With DFT (r2SCAN), we obtain for substitutional tellurium on the antimony site (site 2 of 2) in ordered GaAs<sub>0.5</sub>Sb<sub>0.5</sub> (#160) (1 out of 8) a substitution energy of 0.37 eV.

Calculations on substitutional sulfur on the fluorine site in rutile MgF<sub>2</sub> (1 out of 16) with DFT (PBEsol) yield a substitution energy of 6.77 eV.

Calculations on S substituting for Se in Cd2ZnSeTe2 (P3m1) (1 in 4) with DFT (PBEsol) yield a substitution energy of -0.03 eV.

Calculations on substitutional arsenic on the selenium site (site 2 of 3) in ordered CdSe<sub>0.75</sub>Te<sub>0.25</sub> (#8) (1 out of 12) with DFT (LDA) (remark: doubtful: it includes the strain energy of another functional's geometry) yield a substitution energy of 1.77 eV.

Calculations on As substituting for Se (next to 3 Hf) in HfTaSe4 (P-3m1) (1 in 16) with r2SCAN+D3(BJ) yield a substitution energy of 1.97 eV.

Calculations on substitutional iron on the tin site in SnPtSe<sub>4</sub> (#164) (1 out of 4) with rev-vdW-DF2 (remark: doubtful) yield a substitution energy of 0.08 eV.

Calculations on substitutional nitrogen on the hydrogen site in Li<sub>4</sub>RhH<sub>4</sub> (#87) (1 out of 16) with SevenNet-l3i5 (machine-learned potential) yield a substitution energy of 0.47 eV.

With PBE+D3, we obtain for substitutional carbon on the nitrogen site (site 3 of 4) in alpha-Ge<sub>3</sub>N<sub>4</sub> (1 out of 16) (remark: doubtful: it includes the strain energy of another functional's geometry) a substitution energy of 2.62 eV.

With DFT (PBEsol), we obtain for substitutional lead on the aluminum site (site 2 of 2) in ordered Ga<sub>0.6</sub>Al<sub>0.4</sub>Sb (#8) (1 out of 6) (remark: doubtful: it includes the strain energy of another functional's geometry) a substitution energy of 1.18 eV.

With PET-OMat-S (machine-learned potential), we obtain for substitutional zirconium on the lutetium site in LuIn<sub>3</sub> (#221) (1 out of 8) a substitution energy of 0.36 eV.

Calculations on substitutional tin on the scandium site (site 1 of 3) in Sc<sub>5</sub>GaN<sub>6</sub> (#12) (1 out of 10) with DFT (r2SCAN) (remark: doubtful: it includes the strain energy of another functional's geometry) yield a substitution energy of 5.61 eV.

Calculations on substitutional boron on the carbon site in Ti<sub>2</sub>HfCN<sub>2</sub> (#139) (1 out of 5) with DFT (r2SCAN) yield a substitution energy of 1.31 eV.